Calculated properties

r²SCAN+rVV10 predicts that monoclinic Zn₃TeSe₂(331̄) [#9] has a surface energy of 0.50 J/m². r²SCAN+U predicts that the (001) surface of K2FeF5 [C2/m] has a surface energy of 0.28 J/m². r²SCAN gives tetragonal Lu₂Ag₂Sn(001) [#127] a surface energy of 1.23 J/m². r²SCAN gives orthorhombic ScTi₂N₂(105) [#71] a surface energy of 1.84 J/m². r²SCAN predicts that orthorhombic TiSn₁₅O₃₂(001) [#69] has a surface energy of 1.32 J/m². r²SCAN+rVV10 predicts that orthorhombic TlCdCl₃(110) [#62] has a surface energy of 0.37 J/m². r²SCAN+U predicts that the (110) surface of CuCrTeO6 [Pnn2] has a surface energy of 0.74 J/m². r²SCAN+U+rVV10 predicts that orthorhombic perovskite CaVO₃(120) has a surface energy of 1.19 J/m².